DFT results

crystal & space group & functional & remark & result \\
\hline
TeSe$_2$ & C2, #5 & r²SCAN+rVV10 & - & C$_{44}$ 28.9 GPa; C$_{55}$ 25.2 GPa; C$_{66}$ 10.9 GPa; C$_{15}$ 6.7 GPa; C$_{25}$ -8.3 GPa; C$_{35}$ 3.0 GPa \\
Ca3Cu6Al2 & Im-3m & r2SCAN & - & Ca 3d projected DOS at the Fermi level (states/eV per Ca atom) 0.57; Cu 3d projected DOS at the Fermi level (states/eV per Cu atom) 0.13; Al 3p projected DOS at the Fermi level (states/eV per Al atom) 1.08 \\
Ag$_2$GaBO$_4$ & I-4, #82 & r²SCAN shifted to the HSE06 gap & - & theoretical onset–gap separation (E$_{onset}$ − E$_{gap}$) 0.52 eV; photon energy at which the direct absorption coefficient reaches 10 μm⁻¹ 4.49 eV; α at 589 nm (direct transitions only) 0.00 per μm; ideal PCE at 0.5 μm absorber thickness (direct transitions only) 8.8 % \\
Ba$_2$CdBr$_6$ & P2$_1$/c, #14 & r²SCAN+rVV10 & - & electron effective mass m$_e$* along the b direction 0.52 mₑ; effective electron mass at 5° to the c direction 0.54 mₑ; m$_n$* at 5° to the bc-plane normal 0.66 mₑ \\
Cm$_4$TiO$_4$Se$_4$ & C2/m, #12 & r2SCAN & - & energy offset ΔE to the next same-spin valence band 0.09 eV \\
CaSb$_2$ & Cmcm, #63 & r²SCAN+rVV10 & - & real permittivity ε′ at 633 nm -3.3; imaginary part of the dielectric constant at a wavelength of 633 nm 15 \\
Fe$_2$PdPt$_4$Cu & P4mm, #99 & r2SCAN & - & on-site magnetic moment m_Pd 0.15 Bohr magnetons; on-site magnetic moment m_Cu 0.03 Bohr magnetons \\
ZrPdZn & P6$_3$/mmc, #194 & r2SCAN & - & ε″ (interband, 3 eV) 12; ε″ (interband, 5 eV) 8.4 \\
ThPtSi & I4$_1$md, #109 & r2SCAN & - & mean atomic volume 21.4 Å^3/atom \\
La6MnSn2S14 & P3 & r2SCAN & - & magnetization 0.10 T \\
K$_3$NaFeCl$_6$ & C2/c, #15 & r²SCAN+U+rVV10 & elastically unstable & C$_{44}$ 13.0 GPa; C$_{55}$ 14.6 GPa; C$_{66}$ -1.2 GPa; C$_{15}$ 3.1 GPa; C$_{25}$ -1.9 GPa; C$_{35}$ 0.3 GPa \\
Na2MgGeS4 & I-4 & r²SCAN + SOC & - & valence-band spin-splitting energy 0.00 meV; CB spin splitting 0.00 meV \\